Simulation summary

Formula  System  Functional  Remark  Result
HBr-covered rutile GeO<sub>2</sub>(110) (2.8 HBr/nm², initially bare)  reaction HBr(g) → HBr(surface, split or whole), 1.07 nm^2 surface supercell  rev-vdW-DF2//r2SCAN+rVV10  not checked against measurements; sensitive to the slab's thickness  mean reaction energy (from zero up to this coverage) -1.62 eV; mean reaction energy (from 1.9 per nm² up to this coverage) -1.56 eV
scission of surface-bound Al(CH<sub>3</sub>)<sub>2</sub> into surface-bound Al(CH<sub>3</sub>) and CH<sub>3</sub> on the Al/Ru termination of RuAl(110)  -  optB88-vdW//rev-vdW-DF2  this method puts whole depositions too far uphill  reaction energy (each species adsorbed separately) -0.15 eV